First-principles data

compound; symmetry; system; method; result
orthorhombic Rb2NiAuO4; Amm2; -; r²SCAN; "crystal density 4.93 g/cm^3; energy relative to competing phases 19 meV per atom; energy of cohesion 3.71 eV atom⁻¹"
CdBe2Se3; Cmc21; (110) surface; r2SCAN+rVV10; surface energy σ 0.6 J/m^2
perovskite lanthanum indate; -; -; HSE; calculated direct gap E_g^dir 4.31 eV
trigonal Ba5Cr5O14; P-3m1; (01-12)-oriented surface; r²SCAN; surface energy σ 0.9 J/m^2
half-Heusler ScNiBi; F-43m; -; r2SCAN+rVV10; "crystal density 8.77 g/cm^3; energy relative to competing phases -136 meV per atom; energy of cohesion 4.58 eV atom⁻¹"
monoclinic CaMn2O4; P21/c; -; r2SCAN+U; magnetic moment per atom 0.0 μ_B/atom
tetragonal Ag2MgSnTe4; I-42m; -; r²SCAN; "G-modulus 13 GPa; elastic modulus (E) 35 GPa"
orthorhombic TaCo5; Cmmm; -; r2SCAN+rVV10; "G-modulus 108 GPa; elastic modulus (E) 281 GPa"